Simulation summary

compound  symmetry  system  method  result
NiSi2 (nickel disilicide)  -  close-packed ledge of type A, with a fourfold microfacet, on (111)-oriented surfaces, fluorite structure, unreconstructed, terrace ending in a whole Si-Ni-Si layer, one layer high, from the vicinal (112) surface with terraces 8.8 Å wide, second lowest-energy edge termination in PBEsol at midway chemical potentials, whose least coordinated atom is Si with 5 neighbours, with 1 more Si atom per period than the crystal and its terraces would have, mean over the Ni atoms with 7 neighbours within 2.80 Å  PBEsol  outward displacement from the bulk position normal to the vicinal surface -0.06 Å; average bond length change relative to bulk -0.6 %; occupied d-band center relative to the Fermi level -3.19 eV
MgO  Fm-3m  (100) surface, 16.8 Å slab, relaxed in the 1×1 cell, cut between atomic planes 2.10 Å apart, with Mg and O outermost on both sides, for the Mg atom 0.05 Å below the outermost atom  r2SCAN  vertical shift from the bulk lattice site (positive towards the vacuum) -0.02 Å; displacement parallel to the surface from the ideal bulk site 0.00 Å; q_Bader 1.68 e; minimum Mg-O distance 2.08 Å